Calculated properties

According to rev-vdW-DF2, trigonal WTiS3Se (#156) (on the lattice of WSnS3Se) has an average nearest-neighbour interatomic distance of 2.479 Å and a mean bond length between the Ti site and its 6 nearest neighbours of 2.454 Å.
According to PBEsol, antifluorite rubidium sulphide (#225) (at 3 GPa) has a theoretical energy gap of 2.2 eV.
According to PBE, ZrSiC2 (P3m1) has a lowest zone-center optical phonon frequency (negative if imaginary) of 31.37 1/cm.
At the PBEsol level, rhombohedral CsPbCl3 (cesium lead trichloride) (#160) (+1% biaxial strain in the (0001) plane) (remark: without LO-TO splitting) shows an ω_max(Γ) of 136 1/cm.
According to LAK, monoclinic Al2PAs (#8) (+1% uniaxial strain along [100]) (remark: doubtful: it includes the strain energy of another functional's geometry) has a strain energy Es of -0.346 meV per atom.
At the WC level, monoclinic Ni3In2Sb2 (#12) shows a density of states N(E) averaged over approximately EF ± 0.2 eV of 0.414 states/eV per atom.
At the LDA level, tetragonal Sr2IrO4 (distrontium iridium tetroxide) (#139) shows a density of states N(E) averaged over approximately EF ± 0.2 eV of 0.485 states/eV per atom.
At the PBE level, BaNiSn4 (Pnma) shows a total magnetic moment per atom of 0.0 μB/atom.
At the PBE level, triclinic Ga3AlPSb3 (#1) (on the lattice of Ga3AlPAs3) (remark: doubtful: the gap is so narrow that the bands may be crossed or inverted) shows a theoretical energy gap of 0.1 eV.
According to r2SCAN, tetragonal Ga3As2Sb (#119) (remark: doubtful: it includes the strain energy of another functional's geometry) has a formation energy from the elements of -0.4 eV/atom.
According to LDA, monoclinic Ni3Cu3Sn2 (#6) has an atomic volume of 13 Å3/atom.
At the PET-OMAD-S (machine-learned potential) level, CsKGe2Br6 (Pm) shows an atomic volume of 34 Å3/atom.